DFT results

| Formula | Space group | Functional | Remark | Result |
|---|---|---|---|---|
| UZnGe2 | #123 | r2SCAN | - | maximum local magnetic moment 2.02 Bohr magnetons; magnetisation μ_0M 0.00 T; magnitude of the spin polarization at the Fermi level 0.00 %; energy of the lowest non-ferromagnetic order relative to the ferromagnetic state -94 meV per magnetic atom |
| TcMn4Ge3 | #162 | r2SCAN | - | maximum local magnetic moment 3.57 Bohr magnetons; magnetisation μ_0M 1.39 T; magnitude of the spin polarization at the Fermi level 7 %; energy of the lowest non-ferromagnetic order relative to the ferromagnetic state 13 meV per magnetic atom |
| CrFe3B2 | #42 | r2SCAN | - | maximum local magnetic moment 2.46 Bohr magnetons; magnetisation μ_0M 1.54 T; magnitude of the spin polarization at the Fermi level 27 %; energy of the lowest non-ferromagnetic order relative to the ferromagnetic state 19 meV per magnetic atom |
| K2MoF5 | #15 | r2SCAN+rVV10 | - | maximum local magnetic moment 1.68 Bohr magnetons; magnetisation μ_0M 0.00 T; energy of the lowest non-ferromagnetic order relative to the ferromagnetic state -5 meV per magnetic atom |
| LiScSb | #129 | r2SCAN+rVV10 | the magnetic order is undecided | maximum local magnetic moment 0.45 Bohr magnetons; magnetisation μ_0M 0.12 T; magnitude of the spin polarization at the Fermi level 34 %; energy of the lowest non-ferromagnetic order relative to the ferromagnetic state 2 meV per magnetic atom |
| Y2MgO | #166 | r2SCAN | - | maximum local magnetic moment 0.12 Bohr magnetons; magnetisation μ_0M 0.00 T; magnitude of the spin polarization at the Fermi level 0.00 % |
| Mn2GaB2 | Cmmm | r2SCAN | - | maximum local magnetic moment 2.81 Bohr magnetons; magnetisation μ_0M 0.00 T; magnitude of the spin polarization at the Fermi level 0.00 %; energy of the lowest non-ferromagnetic order relative to the ferromagnetic state -123 meV per magnetic atom |
| LiNiN | #123 | r2SCAN | - | maximum local magnetic moment 0.66 Bohr magnetons; magnetisation μ_0M 0.00 T; magnitude of the spin polarization at the Fermi level 0.00 %; energy of the lowest non-ferromagnetic order relative to the ferromagnetic state -13 meV per magnetic atom |